[DFT-HSE06] monoclinic ZrO2 in P21/c, Nb on Zr's site next to interstitial H, charge -1, spin 1/2, about C1 symmetry, nucleus: O with 3 Zr at 2.09 to 2.25 Å, 1 H at 2.16 Å and 1 Nb at 2.18 Å, 2.18 Å from the atom with the most spin: smallest-magnitude principal value of the ¹⁷O hyperfine tensor = -1.98 MHz, ¹⁷O A-tensor eigenvalue of intermediate magnitude = 5.71 MHz, largest-magnitude principal value of the ¹⁷O hyperfine tensor = 7.69 MHz, core contribution to the ¹⁷O Fermi contact term = 0.81 MHz
[DFT-HSE06] monoclinic hafnia, Mg-C pair (Mg_Hf–C_O), charge -1, spin 1/2, on the O site with 3 Hf at a mean 2.08 Å, about C1 symmetry, nucleus: O with 4 Hf at 2.15 to 2.22 Å, 2.65 Å from the atom with the most spin (remark: this charge is never the stable one): smallest-magnitude principal value of the ¹⁷O hyperfine tensor = -10.7 MHz, ¹⁷O A-tensor eigenvalue of intermediate magnitude = -10.9 MHz, largest-magnitude principal value of the ¹⁷O hyperfine tensor = -26.3 MHz, core contribution to the ¹⁷O Fermi contact term = 3.85 MHz
[DFT-HSE06] hexagonal lanthana in P-3m1, Ti replacing La, charge 0, spin 1/2, about Cs symmetry, nucleus: O with 1 Ti at 2.03 Å and 3 La at 2.45 to 2.51 Å, 2.03 Å from the atom with the most spin: smallest-magnitude principal value of the ¹⁷O hyperfine tensor = 6.24 MHz, ¹⁷O A-tensor eigenvalue of intermediate magnitude = 6.85 MHz, largest-magnitude principal value of the ¹⁷O hyperfine tensor = -8.25 MHz, core contribution to the ¹⁷O Fermi contact term = 2.22 MHz
[DFT-HSE06] θ-aluminum oxide in C2/m, vacancy-N pair (Va_Al–N_O), charge +3, spin 1/2, on the Al site with 4 O at a mean 1.77 Å and the O site with 3 Al at a mean 1.83 Å, about Cs symmetry, nucleus: O with 3 Al at 1.76 to 1.86 Å, 2.99 Å from the atom with the most spin, mean of 2 alike: smallest-magnitude principal value of the ¹⁷O hyperfine tensor = -2.53 MHz, ¹⁷O A-tensor eigenvalue of intermediate magnitude = -2.58 MHz, largest-magnitude principal value of the ¹⁷O hyperfine tensor = -6.68 MHz, core contribution to the ¹⁷O Fermi contact term = 0.86 MHz